Crystal	Symmetry	Case	Functional	Result
CsPdBr3	P63/mmc	-	r2SCAN+rVV10	largest atomic moment 1.07 μB; magnetisation 0.00 T; lead of parallel spins over the best other order -59 meV per magnetic atom
PdOs5Re4	Amm2, #38	nonmagnetic calculation	r²SCAN	formation energy -0.1 eV/atom
Ta4EuC3N2	R-3m, #166	-	r²SCAN	net magnetic moment 0.0 μB/atom
AgIn5S8	F-43m	-	r²SCAN	electronic permittivity by r2SCAN 7.07